{"formula": "K3 Se1 Ta1 Te3", "sg": "R3m", "case": "neutral Ta on the Te site, 32-atom cell, chemical potentials of the pure elements", "xc": "MACE-MPA-0 (machine-learned potential)", "formation energy [eV]": 6.7}
{"formula": "Se3 Te1 Ti1 Zr1", "sg": "P3m1", "case": "neutral vacancy on the Te sublattice, supercell of 54 atoms", "xc": "HISS", "density of states within about 0.4 eV of the Fermi level [states/eV per atom]": 0.223}
{"formula": "intermetallic Mn3FeCo4", "sg": "P4/mmm", "case": "neutral Co on the Fe site, supercell of 32 atoms", "xc": "r2SCAN", "mean outward shift of the defect site's first shell of neighbours [Å]": -0.020, "largest shift of a host atom [Å]": 0.021}
{"formula": "Bi1 Cu2 K4 Sb1", "sg": "Amm2", "xc": "mBJ", "electron effective mass [m_e]": 0.38}
{"formula": "Pt", "case": "(111)-oriented slab, around 9 Å in thickness", "xc": "HISS", "work function [eV]": 5.9}
{"formula": "As1 In6 N1 P4", "sg": "R3", "xc": "r2SCAN", "lattice constant a [Å]": 7.068, "lattice constant c [Å]": 20.04}
{"formula": "1T-NbS2", "sg": "P-3m1", "xc": "LAK", "density of states within about 0.4 eV of the Fermi level [states/eV per atom]": 0.507}
{"formula": "radium iridium platinum oxide (RaIrPtO6)", "sg": "P312", "xc": "r2SCAN", "volume [Å³/atom]": 16}